Calculated properties

formula & system & method & remark & KIE (kH/kD) of the reverse reaction at 125 °C & KIE (kH/kD) of the reverse reaction at 400 °C \\
\hline
a regular Si-Si bond near the interface of SiO2 on Si0.75Ge0.25(001) strained to Si & 1.6 Å into the Si0.75Ge0.25 from interface 1, total charge 0, reaction: Si-Si + NH3 → Si-NH2 + H-Si & r2SCAN + harmonic transition-state theory & one path at one site in one model; only H's modes are counted; no tunnelling; not checked against measurements & 1.9 & 1.6 \\
carbon dangling bond (C on a top-layer Si site, with three C neighbors) near the interface between SiO2 and the polar faces of 4H-SiC (model 4) & 0.9 Å into the 4H-SiC from interface 1, the Si face, (0001), of 4H-SiC against SiO2, total charge 0, reaction: C-H + H2O → C-OH + H2 & r2SCAN + harmonic transition-state theory & one path at one site in one model; the products have a lower arrangement; only H's modes are counted; no tunnelling; not checked against measurements & 1.6 & 1.6 \\
near-interfacial V_O in an amorphous HfO2/In3GaZn2O8 bilayer, both layers amorphous & 6.4 Å into the amorphous In3GaZn2O8 from interface 1, total charge +2, reaction: H in the O vacancy + H on a nearby anion → the vacancy + H2 & r2SCAN + harmonic transition-state theory & one path at one site in one model; an end point may not be fully relaxed; only H's modes are counted; no tunnelling; not checked against measurements & 2.4 & 2.0 \\
an O vacancy near the interface of amorphous SiO2 on amorphous InGaZnO4 (model 2) & 1.3 Å into the amorphous InGaZnO4 from interface 2, total charge +2, reaction: H in the O vacancy + H on a nearby anion → the vacancy + H2 & r2SCAN + harmonic transition-state theory & one path at one site in one model; only H's modes are counted, with one too many at the saddle; no tunnelling; not checked against measurements & 1.7 & 1.5 \\